First-principles data

Q: What does r2SCAN give for CoHf5Rh4 in P4/mmm?
A: The magnetic moment is 0.00 μB per atom.

Task: estimate the r2SCAN+rVV10 result for C10H14CoN4O8 in P-1.
Answer: magnetic moment on the cobalt atom 2.59 μ_B